Simulation summary

[GGA-PBEsol] monoclinic Nb₂La₅O₁₂ in C2/m: polycrystalline shear modulus in the Voigt-Reuss-Hill approximation = 55.30 GPa, Hill Young's modulus EH = 146.9 GPa, Poisson's ratio from the Hill-averaged bulk and shear moduli = 0.329, polycrystalline P-wave velocity = 5.935 km/s, shear sound speed (polycrystalline) = 2.998 km/s, elastic Debye temperature θD = 403.7 K